First-principles data

## Be$_2$Ga$_2$SnO$_7$ in Cmc2$_1$, orthorhombic, gap: own
MPB, on r2SCAN results
shortest wavelength at which a waveguide's dispersion is anomalous: 747 nm

## cubic Lu$_2$O$_3$, gap: G0W0
MPB, on r2SCAN with the gap of G0W0 from r2SCAN results
shortest wavelength at which a waveguide's dispersion is anomalous: 531 nm

## ordered Mg$_{0.5}$Cd$_{0.5}$S in R3m, rhombohedral
MPB, on r2SCAN with the gap of HSE06 results
shortest wavelength at which a waveguide's dispersion is anomalous: 735 nm

## CuInP$_2$Se$_6$ in P$\bar{3}$1c, trigonal
MPB, on r2SCAN with the gap of HSE06 results
remark: the shortest wavelength that was tried
shortest wavelength at which a waveguide's dispersion is anomalous: 1006 nm

## LiAlP$_2$S$_6$ in P$\bar{3}$1c, trigonal
MPB, on r2SCAN with the gap of HSE06 results
shortest wavelength at which a waveguide's dispersion is anomalous: 602 nm

## Mg$_3$TeO$_6$ in Ia$\bar{3}$, cubic
MPB, on r2SCAN with the gap of HSE06 results
shortest wavelength at which a waveguide's dispersion is anomalous: 667 nm

## Zn$_2$Be$_3$Si$_5$N$_{10}$ in Pna2$_1$, orthorhombic
MPB, on r2SCAN with the gap of HSE06 results
shortest wavelength at which a waveguide's dispersion is anomalous: 495 nm

## LiMg$_2$Be$_8$AlN$_8$ in P312, trigonal
MPB, on r2SCAN with the gap of HSE06 results
shortest wavelength at which a waveguide's dispersion is anomalous: 497 nm